| Compound | Symmetry | Method | C_abs/V of a small sphere in water (400–700 nm) [μm²/μm³] | C_abs/V of a small sphere in water (700–1350 nm) [μm²/μm³] |
|---|---|---|---|---|
| AgIn2S4 | Fd-3m, no. 227 | DFT-r2SCAN | 3.9 | 20 |
| Mg8IrZn2 | Imm2, no. 44 | DFT-r2SCAN | 13 | 3.4 |
| Y4PdSn8 | Pmm2, no. 25 | DFT-r2SCAN | 15 | 5.6 |
| WPt9Zn2 | P4/mmm, no. 123 | DFT-r2SCAN | 9.2 | 2.8 |
| Y4NiIr2 | R-3m, no. 166 | DFT-r2SCAN | 21 | 6.4 |
| BaAu2Al2 | I4/mmm | DFT-r2SCAN | 17 | 5.9 |
| MgIr3B | P-62m, no. 189 | DFT-r2SCAN | 12 | 4.5 |
| Ca2Ni4CuGe3 | P-4m2, no. 115 | DFT-r2SCAN | 26 | 6.2 |